An O atom (bonded to 1 In and 2 Ga at 1.84 to 2.09 Å) in non-crystalline InGaZnO<sub>4</sub> formed by cooling at 270 kelvin per picosecond (defect-free quenched configuration #5) was studied in r²SCAN (remark: such values missed their lab check; a learned potential made the glass), where its C_Q(¹⁷O) equals 5.45 MHz and its asymmetry parameter of the nuclear quadrupole interaction equals 0.28.